DFT results

A tin substitutional on antimony in stibiocolumbite (SbNbO<sub>4</sub>) (12.5% Sn substitution) was studied in r2SCAN, where its total magnetization of the cell equals 1 Bohr magnetons.

A gallium substitutional on cadmium in CdNiS<sub>2</sub> (P3m1, trigonal) (25% Ga substitution) was studied in LDA, where its total magnetization of the cell equals 3.015 Bohr magnetons and its maximum atom-resolved spin moment equals 0.594 Bohr magnetons.

Within PBE, a neutral interstitial hydrogen atom in Ba<sub>4</sub>Ti<sub>2</sub>PtO<sub>10</sub> (Cmce, orthorhombic) (supercell of 34 atoms) is found to have a total magnetization of the cell of 1 Bohr magnetons and a maximum atom-resolved spin moment of 0.524 Bohr magnetons.

A carbon substitutional on nitrogen (next to 1 Al and 3 In) in InAlN<sub>2</sub> (P3m1, trigonal) (5.56% C substitution) was studied in PW91 (remark: doubtful: the moment doesn't fit the electron count, so bands are partly filled on this k-mesh), where its total magnetization of the cell equals 0.848 Bohr magnetons and its maximum atom-resolved spin moment equals 0.291 Bohr magnetons.

Within LDA, a neutral Zn vacancy in Mg3Zn2O5 (R-3m) (40-atom cell) is found to have a total magnetization of the cell of 1.913 Bohr magnetons and a maximum atom-resolved spin moment of 0.202 Bohr magnetons.

A neutral vacant arsenic site (site 2 of 5) in Ga<sub>6</sub>PAs<sub>5</sub> (P3m1, trigonal) (supercell of 36 atoms) was studied in LDA (remark: doubtful), where its total magnetization of the cell equals 0.059 Bohr magnetons and its maximum atom-resolved spin moment equals 0.012 Bohr magnetons.

An antimony substitutional on lead in Pb<sub>2</sub>HfTiO<sub>6</sub> (P4mm, tetragonal) (1-in-8 replacement) was studied in PBE (remark: doubtful: the moment doesn't fit the electron count, so bands are partly filled on this k-mesh), where its total magnetization of the cell equals 0.704 Bohr magnetons and its maximum atom-resolved spin moment equals 0.122 Bohr magnetons.

Within PBEsol, a vanadium substitutional on tungsten in Li<sub>2</sub>ZrWO<sub>6</sub> (R3, rhombohedral) (1-in-4 replacement) is found to have a total magnetization of the cell of 1 Bohr magnetons and a maximum atom-resolved spin moment of 0.188 Bohr magnetons.

A zinc substitutional on gallium (site 4 of 4) in Ga<sub>4</sub>Se<sub>3</sub>S (P3m1, trigonal) ((0001)-oriented, in-plane biaxial strain of +2%, 1 of 16 sites doped) was studied in vdW-DF-cx (remark: doubtful: the moment doesn't fit the electron count, so bands are partly filled on this k-mesh), where its total magnetization of the cell equals 0.517 Bohr magnetons and its maximum atom-resolved spin moment equals 0.042 Bohr magnetons.

A nitrogen substitutional on oxygen (next to 1 Fe) in La<sub>3</sub>FeO<sub>6</sub> (R3, rhombohedral) (16.7% N substitution) was studied in RPBE, where its total magnetization of the cell equals 4 Bohr magnetons and its maximum atom-resolved spin moment equals 3.124 Bohr magnetons.

A neutral vacant germanium site (next to 2 Cr, 5 Ge and 3 Mo) in MoCr<sub>2</sub>Ge<sub>6</sub> (C222, orthorhombic) (supercell of 36 atoms) was studied in r2SCAN (remark: doubtful: the moment doesn't fit the electron count, so bands are partly filled on this k-mesh), where its total magnetization of the cell equals 14.16 Bohr magnetons and its maximum atom-resolved spin moment equals 2.487 Bohr magnetons.

A nitrogen substitutional on oxygen (next to 1 Mg and 3 Zn) in MgZnO<sub>2</sub> (Pmn2<sub>1</sub>, orthorhombic) (biaxial ε<sub>∥</sub> = +1% on (001) ≡ {100}_tet, 25% N) was studied in PBEsol (remark: doubtful: the moment doesn't fit the electron count, so bands are partly filled on this k-mesh), where its total magnetization of the cell equals 0.622 Bohr magnetons and its maximum atom-resolved spin moment equals 0.260 Bohr magnetons.

S substituting for Cl in LiCl (Immm) (under +1.6% of biaxial strain in the (110) plane, 1 in 16) was studied in PBEsol, where its total magnetization of the cell equals 1 Bohr magnetons and its maximum atom-resolved spin moment equals 0.522 Bohr magnetons.

Within PBE+D3(BJ), a silicon substitutional on phosphorus in gallium phosphide (GaP) (P3m1, trigonal) (1-in-18 replacement) (remark: doubtful) is found to have a total magnetization of the cell of 0.000 Bohr magnetons and a maximum atom-resolved spin moment of 0.000 Bohr magnetons.

A neutral vacant sodium site (next to 4 Bi and 4 Na) in cubic sodium bismuthide (supercell of 32 atoms) was studied in PBEsol (remark: doubtful), where its total magnetization of the cell equals 0.498 Bohr magnetons and its maximum atom-resolved spin moment equals 0.048 Bohr magnetons.

Neutral nitrogen on the germanium site in GeSi<sub>2</sub>N<sub>4</sub> (Cc, monoclinic) (supercell of 28 atoms) was studied in PBE, where its total magnetization of the cell equals 1 Bohr magnetons and its maximum atom-resolved spin moment equals 0.241 Bohr magnetons.

Within r²SCAN+D3(BJ), Sb substituting for Se (site 3 of 3) in Sn4Se7S (P3m1) (1 in 21) is found to have a total magnetization of the cell of 1 Bohr magnetons and a maximum atom-resolved spin moment of 0.204 Bohr magnetons.

A neutral vacant nitrogen site (site 2 of 2) in boron nitride (BN) (P-6m2, hexagonal) (supercell of 36 atoms) was studied in LDA (remark: doubtful: the moment doesn't fit the electron count, so bands are partly filled on this k-mesh), where its total magnetization of the cell equals 0.800 Bohr magnetons and its maximum atom-resolved spin moment equals 0.037 Bohr magnetons.

A zirconium substitutional on bismuth (site 2 of 2) in a sheet of Bi<sub>2</sub>InSbS<sub>2</sub>Te<sub>4</sub> (1-in-4 replacement) was studied in r²SCAN+rVV10 (remark: doubtful), where its total magnetization of the cell equals 0.995 Bohr magnetons and its maximum atom-resolved spin moment equals 0.227 Bohr magnetons.

Within optB88-vdW, neutral interstitial bromine in wurtzite lithium bromide (supercell of 36 atoms) is found to have a total magnetization of the cell of 1 Bohr magnetons and a maximum atom-resolved spin moment of 0.333 Bohr magnetons.

A manganese substitutional on copper in wurtzite copper iodide (P6<sub>3</sub>mc, hexagonal) (1-in-18 replacement) was studied in LAK (remark: doubtful: the moment doesn't fit the electron count, so bands are partly filled on this k-mesh), where its total magnetization of the cell equals 4.25 Bohr magnetons and its maximum atom-resolved spin moment equals 3.853 Bohr magnetons.

Within r2SCAN, a neutral Al vacancy in ScAlO3 (R32) (40-atom cell) is found to have a total magnetization of the cell of 3 Bohr magnetons and a maximum atom-resolved spin moment of 0.591 Bohr magnetons.

A silver substitutional on palladium in CaPdBr<sub>6</sub> (R-3, rhombohedral) (1-in-4 replacement) was studied in PBE, where its total magnetization of the cell equals 1.002 Bohr magnetons and its maximum atom-resolved spin moment equals 0.216 Bohr magnetons.

A neutral interstitial hydrogen atom in sphalerite (zinc sulphide) (supercell of 32 atoms) was studied in PBEsol, where its total magnetization of the cell equals 0.926 Bohr magnetons and its maximum atom-resolved spin moment equals 0.200 Bohr magnetons.